Relaxed structures from a DFT study of the aqueous equilibrium [CeF5(H2O)2]⁻ ⇌ [CeF5(OH)]²⁻ + H2O + H⁺

They can include metastable forms and fragments. Learned potentials proposed many of the starting structures.

A dissolved species (1 Ce, 5 F, 1 H and 1 O atoms, charge -2, singlet), relaxed in B3LYP-D4 in a continuum of water:
8
pbc="F F F"
Ce -0.175 0.209 -0.199
F -1.532 0.737 1.447
F 0.759 2.186 -0.066
F -1.118 -1.763 -0.332
F -1.665 1 -1.602
F 1.083 -0.283 -1.931
O 1.341 -0.574 1.218
H 1.308 -1.512 1.464

A dissolved species (1 Ce, 5 F, 1 H and 1 O atoms, charge -2, singlet), relaxed in B3LYP-D4 in a continuum of water:
8
pbc="F F F"
Ce 0.083 0.271 -0.176
F -1.571 1.35 0.786
F 1.231 0.372 1.688
F 1.789 -0.685 -1.178
F 0.902 2.216 -0.776
F -1.053 0.189 -2.048
O -0.776 -1.688 0.405
H -0.605 -2.025 1.298

A dissolved species (1 Ce, 5 F, 1 H and 1 O atoms, charge -2, singlet), relaxed in B3LYP-D4 in a continuum of water:
8
pbc="F F F"
Ce 0.265 -0.188 -0.084
F 2.063 -0.966 -1.072
F 0.337 1.595 -1.354
F -0.947 -1.186 -1.62
F 1.574 0.794 1.381
F 0.2 -1.989 1.164
O -1.552 0.554 0.95
H -1.94 1.385 0.634

A dissolved species with 12 outer waters (1 Ce, 5 F, 25 H and 13 O atoms, charge -2, singlet), relaxed in B3LYP-D4 in a continuum of water:
44
pbc="F F F"
Ce 1.245 1.027 1.04
F -0.564 1.428 2.194
F 2.337 1.343 2.913
F 3.17 0.734 0.03
F 1.496 3.17 0.518
F -0.027 0.968 -0.734
O 1.132 -1.192 1.367
H 1.843 -1.547 1.926
O -1.168 -2.332 2.214
H -0.307 -1.922 1.925
H -0.989 -3.283 2.263
O 1.167 5.055 2.5
H 1.273 4.425 1.758
H 1.365 4.513 3.295
O -2.839 -1.581 0.183
H -2.272 -1.928 0.916
H -2.216 -1.459 -0.575
O 2.957 -0.844 -2.164
H 3.129 -0.288 -1.372
H 2.346 -1.538 -1.829
O 1.129 -2.561 -0.95
H 1.145 -2.121 -0.053
H 1.227 -3.511 -0.789
O -3.202 -2.245 -3.411
H -3.758 -2.596 -2.683
H -2.44 -1.838 -2.947
O -1.06 -1.206 -1.908
H -0.329 -1.82 -1.662
H -0.734 -0.333 -1.593
O -4.663 -3.122 -1.128
H -4.503 -4.06 -0.947
H -4.022 -2.635 -0.55
O 1.814 3.332 4.642
H 1.03 3.081 5.154
H 2 2.556 4.066
O 2.086 3.493 -2.196
H 1.863 3.349 -1.256
H 1.921 2.631 -2.641
O -3.11 1.014 1.232
H -3.056 0.113 0.84
H -2.209 1.179 1.578
O 1.637 1.082 -3.588
H 2.104 0.342 -3.12
H 2.052 1.126 -4.462

A dissolved species with 12 outer waters (1 Ce, 5 F, 25 H and 13 O atoms, charge -2, singlet), relaxed in B3LYP-D4 in a continuum of water:
44
pbc="F F F"
Ce 1.323 0.359 0.172
F -0.31 1.335 1.366
F 2.382 0.091 2.125
F 3.122 -0.469 -0.784
F 2.214 2.307 -0.022
F 0.365 0.619 -1.79
O 0.332 -1.6 0.344
H 0.407 -2.061 1.214
O 1.159 -3.728 -1.114
H 0.796 -2.943 -0.623
H 0.722 -4.495 -0.715
O 3.711 -3.047 -0.192
H 3.614 -2.105 -0.454
H 2.866 -3.445 -0.504
O -2.458 0.045 2.398
H -1.675 0.548 2.08
H -3.172 0.698 2.439
O -3.462 1.2 -4.106
H -4.267 1.688 -3.879
H -3.134 0.833 -3.248
O 0.639 -3.109 2.68
H 0.293 -2.687 3.481
H 1.617 -2.95 2.71
O -2.39 -1.58 0.107
H -2.582 -1.056 0.917
H -1.401 -1.655 0.135
O 3.296 -2.46 2.496
H 3.484 -2.737 1.566
H 3.071 -1.509 2.415
O -0.77 4.13 -1.948
H -1.131 5.028 -1.922
H -1.29 3.625 -1.271
O -2.317 0.385 -1.788
H -1.339 0.448 -1.888
H -2.447 -0.364 -1.151
O -2.188 2.626 -0.159
H -1.514 2.269 0.457
H -2.38 1.854 -0.742
O -1.256 2.948 -4.449
H -2.045 2.374 -4.337
H -1.11 3.356 -3.566
O 3.087 2.13 3.755
H 2.836 1.369 3.186
H 3.303 1.733 4.611

A dissolved species with 12 outer waters (1 Ce, 5 F, 29 H and 15 O atoms, charge -2, singlet), relaxed in B3LYP-D4 in a continuum of water:
50
pbc="F F F"
Ce 1.705 -0.309 -0.19
F 2.953 -1.857 -1.198
F 1.099 -1.995 1.102
F 2.868 1.055 -1.47
F 3.443 -0.178 1.095
F 0.806 0.852 1.467
O 0.222 -1.272 -1.683
O -2.682 1.107 -0.702
O 0.017 1.516 -1.157
H 0.554 -2.142 -1.955
H -2.707 0.125 -0.773
H -1.73 1.311 -0.86
H 0.064 1.445 -2.134
H 0.181 2.461 -0.918
O -0.503 3.058 2.146
H -1.444 2.78 2.075
H -0.002 2.228 1.961
O 0.179 0.437 -3.697
H 0.162 -0.305 -3.019
H -0.628 0.338 -4.224
O 3.931 -3.655 2.512
H 4.569 -4.31 2.83
H 3.791 -3.883 1.562
O 3.525 -4.22 -0.169
H 2.733 -4.769 -0.277
H 3.289 -3.35 -0.578
O -1.516 -2.24 1.693
H -0.546 -2.172 1.544
H -1.895 -2.084 0.798
O 0.334 4.068 -0.203
H -0.244 4.759 -0.559
H -0.036 3.823 0.689
O -3.023 1.937 1.821
H -3.883 2.374 1.914
H -2.969 1.63 0.872
O -4.793 -1.244 4.43
H -3.95 -0.907 4.03
H -5.341 -1.493 3.671
O 3.063 3.674 -0.763
H 3.021 2.73 -1.031
H 2.134 3.895 -0.545
O -2.28 -1.614 -0.898
H -2.729 -2.22 -1.506
H -1.338 -1.517 -1.244
O -2.446 -0.295 3.394
H -2.662 0.491 2.843
H -2.09 -0.968 2.762
O 2.61 0.426 -4.996
H 2.466 0.068 -5.884
H 1.718 0.413 -4.574

A dissolved species with 12 outer waters (1 Ce, 5 F, 29 H and 15 O atoms, charge -2, singlet), relaxed in B3LYP-D4 in a continuum of water:
50
pbc="F F F"
Ce -0.231 -1.149 -0.281
F 0.845 -2.993 0.077
F -2.002 -2.344 0.265
F 1.893 -0.308 -0.435
F 0.007 -0.97 1.916
F -0.621 1.015 -0.015
O 0.141 -1.756 -2.423
O -2.299 -0.282 -1.756
O 1.232 0.573 -3.216
H 0.86 -2.41 -2.567
H -2.476 -0.986 -2.422
H -1.948 0.483 -2.279
H 0.83 -0.321 -3.029
H 1.703 0.762 -2.387
O 1.58 0.733 3.224
H 2.127 1.089 2.481
H 0.973 0.089 2.782
O 2.345 -3.498 -2.897
H 2.609 -3.409 -3.825
H 2.969 -2.916 -2.396
O -2.173 -2.387 -3.554
H -2.17 -2.099 -4.478
H -1.241 -2.225 -3.222
O -1.207 1.807 -3.145
H -0.287 1.444 -3.218
H -1.521 1.887 -4.058
O 0.16 3.059 3.6
H 0.741 3.666 4.083
H 0.66 2.205 3.563
O -2.447 0.673 3.52
H -3.132 1.048 4.092
H -2.937 0.082 2.897
O 3.871 -1.824 -1.347
H 4.469 -1.247 -1.845
H 3.163 -1.227 -1.002
O 2.821 1.779 0.978
H 2.088 2.428 0.869
H 2.545 1.021 0.415
O 0.475 3.309 0.807
H 0.019 2.494 0.492
H 0.308 3.322 1.776
O 3.099 -0.489 5.16
H 3.203 0.172 5.86
H 2.558 -0.037 4.467
O -4.5 0.642 -0.413
H -4.336 1.582 -0.246
H -3.719 0.337 -0.939
O -3.79 -0.957 1.751
H -3.137 -1.516 1.273
H -4.123 -0.351 1.049

A dissolved species (1 Ce, 5 F, 1 H and 1 O atoms, charge -2, singlet), relaxed in B3LYP-D4 in a continuum of water:
8
pbc="F F F"
Ce 0.244 -0.207 0.1
F -1.569 -1.424 -0.075
F 1.428 -2.007 0.516
F -0.084 -0.012 2.264
F 0.656 -0.531 -2.032
F 2.054 1.016 0.271
O -0.917 1.628 -0.341
H -1.812 1.538 -0.704

A dissolved species (1 Ce, 5 F, 1 H and 1 O atoms, charge -2, singlet), relaxed in B3LYP-D4 in a continuum of water:
8
pbc="F F F"
Ce 0.102 -0.282 0.152
F 2.222 0.01 0.63
F 0.67 -1.388 -1.659
F 0.143 -2.177 1.254
F -2.014 -0.6 -0.321
F -0.491 0.721 2.012
O 0.11 1.643 -0.95
H -0.742 2.074 -1.118

A dissolved species (1 Ce, 5 F, 1 H and 1 O atoms, charge -2, singlet), relaxed in B3LYP-D4 in a continuum of water:
8
pbc="F F F"
Ce 0.268 0.108 0.173
F 1.94 1.361 0.843
F -0.696 0.481 2.111
F 1.344 -0.189 -1.718
F 1.236 -1.669 1.018
F -0.705 1.88 -0.677
O -1.429 -1.145 -0.5
H -1.956 -0.826 -1.249

A dissolved species (1 Ce, 5 F, 1 H and 1 O atoms, charge -2, singlet), relaxed in B3LYP-D4 in a continuum of water:
8
pbc="F F F"
Ce -0.104 -0.319 -0.026
F 2.056 -0.4 0.335
F 0.257 -0.504 -2.185
F -0.455 -0.274 2.143
F -0.21 -2.507 0.088
F -2.261 -0.237 -0.411
O -0.045 1.894 -0.118
H 0.762 2.347 0.173

A dissolved species with 12 outer waters (1 Ce, 5 F, 25 H and 13 O atoms, charge -2, singlet), relaxed in B3LYP-D4 in a continuum of water:
44
pbc="F F F"
Ce 0.611 1.797 1.177
F 1.153 -0.341 1.23
F 2.713 2.29 1.164
F 0.687 1.887 3.379
F 0.661 1.791 -1.04
F 0.11 3.94 1.091
O -1.542 1.276 1.241
H -1.782 0.467 1.751
O -0.508 -2.384 0.764
H 0.147 -1.662 0.912
H -0.971 -2.122 -0.067
O -3.219 3.254 2.07
H -4.077 2.823 2.194
H -2.612 2.524 1.779
O -2.187 -1.131 2.573
H -3.108 -1.386 2.412
H -1.656 -1.692 1.956
O 0.132 -4.197 -3.228
H 0.535 -3.442 -3.708
H 0.514 -4.153 -2.321
O 2.85 2.266 4.931
H 2.549 2.16 5.844
H 2.044 2.125 4.384
O 0.809 -0.542 -2.31
H -0.06 -0.942 -2.065
H 0.79 0.36 -1.914
O 1.263 -4.061 -0.651
H 1.943 -3.382 -0.871
H 0.619 -3.566 -0.096
O -1.654 -1.522 -1.576
H -2.194 -0.698 -1.435
H -2.145 -2.079 -2.197
O -2.846 0.834 -1.053
H -2.374 1.041 -0.196
H -3.786 0.798 -0.822
O 2.941 -1.953 -1.352
H 2.185 -1.415 -1.701
H 3.484 -2.153 -2.129
O 1.224 -1.959 -4.618
H 1.154 -1.323 -3.869
H 2.176 -2.069 -4.763
O 1.537 6.216 1.078
H 0.995 5.394 1.08
H 0.895 6.933 0.972

A dissolved species with 12 outer waters (1 Ce, 5 F, 25 H and 13 O atoms, charge -2, singlet), relaxed in B3LYP-D4 in a continuum of water:
44
pbc="F F F"
Ce 0.475 -1.19 0.428
F -1.411 -2.389 0.343
F 1.337 -3.026 1.251
F -0.132 -0.565 2.435
F 0.982 -1.839 -1.631
F 2.472 -0.347 0.741
O -0.38 0.665 -0.392
H -0.31 0.837 -1.362
O 2.294 0.112 -3.148
H 2.804 0.759 -2.606
H 1.979 -0.582 -2.534
O -0.294 1.126 -3.175
H 0.656 0.876 -3.267
H -0.762 0.273 -3.323
O 0.323 3.103 0.647
H -0.134 3.2 1.514
H 0.025 2.228 0.295
O -2.364 0.939 2.794
H -2.697 1.008 1.87
H -1.58 0.352 2.716
O 2.947 2.307 0.76
H 2.815 1.337 0.847
H 2.026 2.67 0.772
O -3.323 -1.386 -1.285
H -3.36 -0.475 -0.919
H -2.722 -1.845 -0.658
O -1.315 -1.475 -3.234
H -0.535 -1.72 -2.697
H -2.058 -1.433 -2.585
O -1.003 3.289 3.099
H -1.556 2.468 3.032
H -1.639 4.02 3.121
O -2.979 1.061 0.061
H -3.232 1.931 -0.284
H -2.001 0.97 -0.129
O 3.761 -3.462 2.359
H 2.872 -3.325 1.962
H 3.752 -4.379 2.67
O 3.722 2.099 -1.846
H 3.436 2.248 -0.906
H 3.51 2.925 -2.307
O -1.867 -4.667 1.728
H -2.81 -4.858 1.627
H -1.725 -3.84 1.215

A dissolved species with 12 outer waters (1 Ce, 5 F, 29 H and 15 O atoms, charge -2, singlet), relaxed in B3LYP-D4 in a continuum of water:
50
pbc="F F F"
Ce 1.408 -1.414 -0.753
F 1.87 -3.27 -1.749
F 0.095 -2.559 0.667
F 2.773 -0.312 -2.008
F 3.008 -1.718 0.73
F 1.027 0.475 0.391
O -0.319 -1.009 -2.068
O -2.475 0.551 -1.435
O 0.491 3.117 -2.694
H -0.863 -1.787 -2.338
H -1.653 0.036 -1.64
H -2.176 1.472 -1.26
H 0.422 2.262 -3.183
H 1.403 3.143 -2.319
O -2.47 -3.206 0.114
H -2.935 -2.361 0.315
H -1.535 -3.025 0.356
O 3.617 -2.697 4.971
H 3.161 -2.078 4.346
H 3.518 -3.571 4.566
O 2.392 -0.93 3.275
H 2.654 -1.184 2.364
H 1.415 -1.079 3.292
O -3.581 -0.714 0.636
H -4.544 -0.613 0.589
H -3.214 -0.2 -0.14
O -1.54 3.129 -0.953
H -2.105 3.891 -1.15
H -0.77 3.183 -1.588
O 3.182 2.031 0.762
H 2.394 1.446 0.697
H 2.993 2.624 1.505
O -2.198 0.424 2.774
H -1.684 1.141 2.328
H -2.747 0.033 2.057
O -0.604 2.285 1.515
H 0.024 1.624 1.148
H -1.005 2.682 0.709
O -1.999 -3.202 -2.58
H -2.264 -3.24 -1.625
H -2.799 -2.927 -3.053
O 3.066 3.258 -1.687
H 3.331 4.185 -1.585
H 3.134 2.869 -0.779
O -0.302 -1.551 3.162
H -0.216 -1.949 2.269
H -0.968 -0.83 3.05
O 0.199 0.73 -4.051
H -0.013 0.051 -3.352
H -0.598 0.784 -4.598

A dissolved species with 12 outer waters (1 Ce, 5 F, 29 H and 15 O atoms, charge -2, singlet), relaxed in B3LYP-D4 in a continuum of water:
50
pbc="F F F"
Ce 1.544 -0.761 0.824
F 3.057 -2.312 0.59
F 0.175 -2.319 1.494
F 2.975 0.698 -0.042
F 2.143 -0.506 2.911
F 0.205 0.967 1.278
O 0.62 -1.003 -1.186
O -0.455 1.119 -2.501
O 1.9 2.581 -1.78
H -0.045 -1.705 -1.272
H -0.103 0.398 -1.917
H -1.008 1.7 -1.931
H 1.137 2.096 -2.165
H 2.339 1.916 -1.211
O 2.063 -0.968 -3.493
H 1.524 -1 -2.659
H 1.63 -0.293 -4.037
O 0.347 3.503 0.357
H 0.952 3.335 -0.404
H 0.327 2.631 0.811
O -1.944 2.906 -0.954
H -2.301 3.656 -1.453
H -1.156 3.258 -0.459
O 4.392 -0.07 -2.304
H 4 0.264 -1.472
H 3.601 -0.359 -2.819
O -2.513 -2.037 1.651
H -1.557 -2.222 1.529
H -2.845 -1.743 0.769
O -0.05 -0.476 4.596
H -0.768 -0.116 4.031
H 0.747 -0.453 4.024
O -2.006 0.452 2.726
H -1.226 0.696 2.18
H -2.241 -0.455 2.405
O -3.656 -0.954 -0.62
H -3.704 -0.047 -0.235
H -3.231 -0.845 -1.501
O -0.662 -3.157 4.83
H -0.446 -2.194 4.772
H -0.888 -3.302 5.76
O 5.111 -2.547 -1.211
H 4.955 -1.689 -1.668
H 4.406 -2.557 -0.531
O -3.7 1.511 0.671
H -3.085 2.055 0.126
H -3.171 1.24 1.452
O -2.489 -0.655 -3.153
H -1.781 0.025 -3.038
H -3.12 -0.259 -3.773
